| Crystal | Symmetry | Case | Theory | Remark | Surface energy per unit area [J m⁻²] |
|---|---|---|---|---|---|
| (311)-oriented PtAg3 surface | Pm-3m, No. 221 | film thickness 3.6 Å | optB88-vdW | doubtful: it includes the strain energy of another functional's geometry | 1.4 |
| TlAsSe3 | P21 | (100) surface, 19.1 Å film | r2SCAN | doubtful: it includes the strain energy of another functional's geometry | 0.3 |
| (100)-oriented Ti3Ga surface | Pmmn, No. 59 | film thickness 9.2 Å | TM | doubtful: it includes the strain energy of another functional's geometry | 2.3 |
| (110)-oriented HfZr2TiN4 surface | P4mm, No. 99 | film thickness 11.2 Å | MS-PBEl | doubtful: it includes the strain energy of another functional's geometry | 1.3 |